hexagonal AlTi4SiN2 [P-6m2], (11-20) face, 7.4-Å-thick slab
functional: DFT-LDA
remark: doubtful: it includes the strain energy of another functional's geometry
surface energy per unit area: 2.57 J m⁻²

hexagonal RuWB4 [P-6m2]
functional: PET-MAD-S 1.6 (machine-learned potential)
average volume per atom: 9.2 Å³/atom

tetragonal SnGaMg14 [P4/mmm], neutral interstitial oxygen atom, periodic cell with 32 atoms
functional: r2SCAN meta-GGA
DOS within ~0.4 eV of E_F: 0.365 states/eV per atom

monoclinic Ba3Si2As4 [C2/c], (001) face, 12.9-Å-thick slab
functional: DFT (PBEsol)
ionisation energy: 3.82 eV

monoclinic CrPS3Te [C2/m], two-dimensional structure, 1 layer thick
functional: r²SCAN+rVV10
harmonic average of the effective mass of holes over crystal directions: 1.603 mₑ
highest spin moment of any atom: 2.888 μ_B

TaPt2SSe5 [Cm], sheet, 2 layers
functional: SG4
remark: doubtful
work function: 4.26 eV

CaMg6La [P-6m2]
functional: EV93
DOS within ~0.4 eV of E_F: 0.745 states/eV per atom

tetragonal Al3RhCu2 [P4/mmm]
functional: r2SCAN meta-GGA
DOS within ~0.4 eV of E_F: 0.312 states/eV per atom

monoclinic Mo4V [C2/m]
functional: HSE06 hybrid DFT
calculated band gap E_g: 0.00 eV

cubic Ir2Lu2O7 [Fd-3m], sulfur substitutional on oxygen (next to 4 Lu), substituted fraction x = 1/28
functional: vdW-DF
DOS within ~0.4 eV of E_F: 0.433 states/eV per atom

trigonal Ga3BN3P [P3m1], (11-20) face, 4.8-Å-thick slab
functional: r²SCAN+rVV10
EA: 4.20 eV

monoclinic Hf3S2Se3Te [Cm]
functional: HSE06+D3
calculated lowest direct bandgap: 0.948 eV

Ag9BS6 [P1], neutral B-on-S antisite (site 3 of 6), 32-atom cell, from the pure elements
functional: HSE06 hybrid DFT
remark: doubtful: it includes the strain energy of another functional's geometry
formation energy: 3.56 eV

LaNi6Ge4 [P-6m2], In substituting for Ge (9-fold site), 1 in 12
functional: r²SCAN+SOC
DOS within ~0.4 eV of E_F: 0.575 states/eV per atom

rhombohedral ordered Sn0.25Ge0.75Te [R3m], neutral germanium on the tin site, periodic cell with 32 atoms
functional: r2SCAN meta-GGA
average outward relaxation of the first-neighbor shell around the defect: -0.069 Å
max. displacement of host atoms: 0.097 Å

monoclinic LaP5 [P21/m], barium substitutional on lanthanum, 16.7% Ba-doped
functional: DFT (PBEsol)
remark: doubtful: this method may have relaxed the cell to another structure than the given one
a: 4.706 Å
b: 9.641 Å
unit-cell edge length c: 5.667 Å
⟨d_NN⟩ (dopant site, 10-fold coordination): 3.211 Å
ΔV/V (per-atom volumes): 2.389 %